Simulation summary

At the PBEsol ΔSCF on r²SCAN+rVV10 geometries level, a surface Zn atom (bonded to O and 2 F, and to F of the adsorbate; 0.8 Å below the adsorbate-free surface's top heavy atom) beside reacted F2 (split into 2 × F (on Zn)) on fluorinated wurtzite ZnO(10-10), with 11.9 F per nm² (coverage 0.75 per nm²) (remark: its lab check passed, but had no case like this; the surface is metastable, as it has a lower form; other products may be lower) shows a binding energy offset of the zinc 2p3/2 photoemission peak from the substrate's own peak of 0.39 eV.
At the r²SCAN ΔSCF on r²SCAN+rVV10 geometries level, a Zn atom (in C2H5Zn; bonded to C, and to 3 Co of the surface) of the adsorbed product of the step ZnEt2 → ZnEt* + Et* on Co(0001) (clean surface) (at a coverage of 1.19/nm²) (remark: not checked against measurements; the product may have lower forms) shows a work-function-corrected Zn 2p3/2 core-level shift relative to Zn bonded to 2 C in gaseous ZnEt2 (adsorbate-free surface Φ added) of -2.22 eV, an initial-state part of the Zn 2p3/2 shift (relative to Zn bonded to 2 C in gaseous ZnEt2, after adding the adsorbate-free surface's work function) of 0.83 eV and a final-state (screening) part of the Zn 2p3/2 shift (relative to Zn bonded to 2 C in gaseous ZnEt2, after adding the adsorbate-free surface's work function) of -3.05 eV.
According to PBEsol ΔSCF on r²SCAN+rVV10 geometries, a surface Zn atom (bonded to 3 S, and to N of the adsorbate; 0.2 Å below the adsorbate-free surface's top heavy atom) beside intact adsorbed aniline on bare zinc-blende ZnS(110) (at a coverage of 0.82/nm²) (remark: its lab check passed, but had no case like this) has a binding energy offset of the zinc 2p3/2 photoemission peak from the substrate's own peak of -0.18 eV.